Calculated properties

1. KNaReH9 (No. 62): HSE06 calculated smallest valence-to-conduction band separation at the same k-point 6.72 eV, calculated Eg (with SOC) 6.44 eV, calculated direct band gap with SOC 6.49 eV
2. AgPS4 (P-1): r2SCAN+rVV10 ρ 2.90 g/cm3
3. K4PaU3O12 (No. 229): r2SCAN+U ⟨q_Bader⟩(K) 0.85 e, ⟨q_Bader⟩(Pa) 2.96 e, ⟨q_Bader⟩(U) 2.84 e, ⟨q_Bader⟩(O) -1.24 e
4. BaMnAsO6 (No. 149): r2SCAN+U plasma energy 0.29 eV, rms Fermi velocity ⟨v_F²⟩^(1/2) 0.77 ×10⁵ m/s, λ × ρ0 467 ×10⁻¹⁶ Ω m², smallest principal plasma frequency 0.29 eV, highest plasma frequency ωp in any direction 0.30 eV, ρλ product along the best axis 426 ×10⁻¹⁶ Ω m²